{"compound": "Sb2O(SO4)2", "space_group": "No. 5", "method": "DFT-PBEsol", "net magnetic moment [μB/atom]": 0.00}
{"compound": "Ba-Mg-Au compound Ba3MgAu3", "space_group": "No. 12", "method": "DFT-r2SCAN", "net magnetic moment [μB/atom]": 0.00}
{"compound": "ScTaO4 (scandium tantalate)", "space_group": "No. 14", "method": "DFT-r2SCAN", "net magnetic moment [μB/atom]": 0.00}
{"compound": "Nb-Zn-Al compound Nb2Zn3Al3", "space_group": "No. 47", "method": "DFT-PBEsol", "net magnetic moment [μB/atom]": 0.00}
{"compound": "beryllium gallium carbide Be2GaC", "space_group": "No. 166", "method": "DFT-r2SCAN", "net magnetic moment [μB/atom]": 0.00}
{"compound": "mercury gold oxide HgAu2O4", "space_group": "No. 88", "method": "r2SCAN+rVV10", "net magnetic moment [μB/atom]": 0.00}
{"compound": "AgAuGaAlTe4", "space_group": "No. 82", "method": "DFT-r2SCAN", "net magnetic moment [μB/atom]": 0.00}
{"compound": "Ge4O3F9", "space_group": "No. 146", "method": "r2SCAN+rVV10", "remark": "the magnetic order is undecided", "net magnetic moment [μB/atom]": 0.06}
{"compound": "cesium barium tungsten oxide Cs2BaW2O8", "space_group": "No. 166", "method": "DFT-r2SCAN", "net magnetic moment [μB/atom]": 0.00}
{"compound": "MoRu2Zn", "space_group": "Fm-3m", "method": "DFT-HSE06", "net magnetic moment [μB/atom]": 0.00}
{"compound": "radium tin fluoride RaSnF6", "space_group": "No. 148", "method": "DFT-r2SCAN", "net magnetic moment [μB/atom]": 0.00}
{"compound": "Sc8CO7", "space_group": "No. 225", "method": "DFT-r2SCAN", "net magnetic moment [μB/atom]": 0.00}